Computed values

- ferroelectric orthorhombic hafnia, complex of a missing O atom and Mg incorporated on the Hf sublattice (v_{O}–Mg_{Hf}), minimum-energy configuration at every charge state: HSE06 (remark: not checked against measurements) acceptor level (0/-1) above E_v 4.50 eV, pressure derivative of the (0/-1) level position above the valence-band maximum 0 meV/GPa, shift per unit pressure of the (0/-1) trap depth measured from the conduction band edge, E_C − E_T 8 meV/GPa
- O vacancy with one H inside, in amorphous InGaO (cation ratio In:Ga = 3:1): HSE06 (remark: a learned potential made the glass; not checked against measurements) σ over sites of the H insertion energy per atom, from H2 gas into the vacancy, empty charge state 0, filled charge state +1, E_F = CBM 0.22 eV, σ over sites of the H insertion energy per atom, from H2 gas into the vacancy, empty charge state +2, filled charge state +1, E_F = CBM 0.49 eV
- InGaZnO4 (amorphous, low density, 5.24 g/cm³), O atom (bonded to 2 Ga and 1 Zn at 1.84 to 1.98 Å), quenched sample no. 2, free of defects: r2SCAN with semicore states (remark: such values missed their lab check; a learned potential made the glass) C_Q (e²qQ/h) of ¹⁷O 5.73 MHz
- gas-phase ion-pair formation e⁻ + InMe2(NHMe) → InMe(NHMe)⁺ + CH3⁻ + e⁻: r2SCAN-D4//ωB97X-D3(BJ) (remark: not checked against measurements) thermochemical onset at 0 K 8.79 eV
- C (Fd-3m), vanadium (V, which isn't a vacancy) on C's site, in its lowest form at each charge: r2SCAN minimum principal component of the elastic dipole tensor, charge state +1, Fermi level at the valence band maximum (positive for expansion) 8.9 eV, P_2 (principal elastic dipole components ordered P_1 ≤ P_2 ≤ P_3, positive = expansive), q = +1, E_F = E_VBM 37.1 eV, largest principal value of the elastic dipole tensor in charge state +1 with the Fermi level at the VBM (positive for lattice expansion) 37.1 eV
- BCl3 on the 2×1 Si(100) surface, each dimer half OH- and half H-terminated, with the OH ends all on one side of the row, associative (non-dissociative) adsorption at 0.85 nm⁻²: RPA@PBEsol//r2SCAN+rVV10 (remark: not checked against measurements; at best metastable, as a reacted form is lower in r2SCAN+rVV10) adsorption energy E_ads (negative = exothermic) -0.93 eV
- surface reaction NH3(ads) + Br(ads) → NH2(ads) + HBr(ads) on Mo(321): harmonic transition-state theory on RPBE//rev-vdW-DF2 (remark: only an estimate, as no saddle converged) 200 °C forward rate constant per site at unit coverages, log10(k/s⁻¹) -2.7, 300 °C forward rate constant per site at unit coverages, log10(k/s⁻¹) 0.0, 400 °C forward rate constant per site at unit coverages, log10(k/s⁻¹) 1.9, log10 of the backward rate constant in site⁻¹ s⁻¹ at 300 °C and unit coverages 12.7
- the aqueous cleavage of the B-F bond of [B(OH)F2-F]⁻ by OH⁻, 3 further explicit waters, etchant at 1 mol/L, an alternative to the lowest path found, direct path with no adduct: LC-ωPBE-D3(BJ)/SMD//B3LYP-D4 (remark: this method missed its lab check; continuum solvation is poor at so high a charge) Gibbs free energy barrier at 25 °C (largest rise from the reactants or any preceding minimum) 141.9 kJ/mol
- alpha-quartz silica (P3221), F in an interstitial position (F_{i}): G0W0@r2SCAN + r2SCAN relaxation energies (remark: a lower state may be missing; the guest may have taken a host atom's site; the host's gap may be too narrow; the carriers probably lie mostly on the host's atoms; not converged with the cell's size; not checked against measurements) donor level (+1/0) above E_v 2.51 eV
- WI(a) → W(a) + I(a) dissociation step on the Si-terminated (112) facet of tetragonal WSi2: rev-vdW-DF2 (remark: this method puts whole depositions too far uphill) ΔE_rxn (species adsorbed separately) 1.00 eV
- cleavage of the CH3CO–O bond in gas-phase OAc, parent molecule: the neutral radical of the acetato ligand: r2SCAN-D4//ωB97X-D3(BJ) (remark: not checked against measurements) bond dissociation energy at 0 K 4.72 eV
- one Hf atom on free-standing monolayer 1T-PtSe2 with one Pt vacancy, where it lands from above, in a periodic sheet of 47 atoms: r2SCAN+rVV10 highest occupied level relative to vacuum on the atom side -5.76 eV, lowest unoccupied level relative to vacuum on the atom side -4.44 eV
- gas-phase reaction SiH2 → SiH + H: a collision-limit estimate on CCSD(T)//PBE0-D3(BJ) (remark: not checked against measurements) log10(k∞,max/s⁻¹) at 200 °C -19.1, log10(k∞,max/s⁻¹) at 300 °C -12.9, log10(k∞,max/s⁻¹) at 400 °C -8.6
- In-Ga-Zn oxide (amorphous, 10:1:1 metal atomic ratio), O atom (bonded to 3 In; 3.81 Å from the defect) at interstitial H (charge +1; as a hydroxyl; nearest metals In at 2.6 Å, In at 2.7 Å, In at 2.8 Å, Ga at 3.0 Å and In at 3.2 Å): LAK on r2SCAN geometries (remark: such values missed their lab check; a learned potential made the glass) C_Q (e²qQ/h) of ¹⁷O 4.56 MHz
- In-Ga-Zn oxide (amorphous, 3:1:2 metal atomic ratio), In atom (bonded to 5 O; 3.98 Å from the defect) at interstitial H (charge -1; as H on metal; nearest metals In at 1.8 Å, Ga at 2.2 Å, Zn at 2.3 Å, In at 3.1 Å and In at 3.3 Å): HSE06 on r2SCAN geometries (remark: such values missed their lab check, which had only other elements; a learned potential made the glass; usually not the lowest form at this charge) C_Q(¹¹⁵In) 346 MHz
- gas-phase dissociation Ti(C5Me5)(OMe)3⁻ → Ti(OMe)3 + C5Me5⁻: ωB97M-V//ωB97X-D3(BJ) (remark: not checked against measurements) dissociation energy (T = 0 K) 2.16 eV